DFT results

When SiI3 adsorbed on the Mo(110) surface is calculated with rev-vdW-DF2 (remark: some starts fell apart, so it may be short-lived), the smallest bond length between I of the adsorbate and Mo of the surface is 2.82 Å and the maximum I-Si bond length within the adsorbate is 2.88 Å.